Computed values

formula	space group	method	result
V₂Pt₃S₄Se₆	P3m1, no. 156	r²SCAN+D3(BJ)	N(E) within ~0.4 eV of E_F 0.432 states/eV per atom; near-E_F spin polarization 68.26 %; largest single-site spin moment (m_max) 1.526 μ_B
HfTi₂N₃	C2/m, no. 12	DFT-PBEsol	N(E) within ~0.4 eV of E_F 0.384 states/eV per atom